Simulation summary

According to r2SCAN with HSE06 band edges, LaTa on amorphous Al2O3 (remark: a learned potential made the glass; doubtful) has a Schottky barrier Φ_p of 4.98 eV.
According to r2SCAN with hybrid band edges, the Mg₂Y₂O₅/GaN interface (remark: a learned potential made the glass) has a valence-edge offset (hole barrier) of 1.29 eV.